According to non-spin-polarized r2SCAN+rVV10//rev-vdW-DF2 in VASP, the reaction SiH2I2* → SiHI2* + H* on tetragonal MoSi2(112) (remark: the same calculation in rev-vdW-DF2 missed its lab check; these minima needn't be the lowest) has a forward barrier from the local minimum just before the transition state of 0.211 eV and a reverse barrier from the local minimum just after the transition state of 1.115 eV.
According to non-spin-polarized r2SCAN+rVV10//rev-vdW-DF2 in VASP, the decomposition of surface-bound CH3NCH2 to surface-bound CH2NCH2 and hydrogen adatom on Cu(111) (remark: the same calculation in rev-vdW-DF2 missed its lab check; these minima needn't be the lowest) has a forward barrier from the local minimum just before the transition state of 0.977 eV and a reverse barrier from the local minimum just after the transition state of 0.549 eV.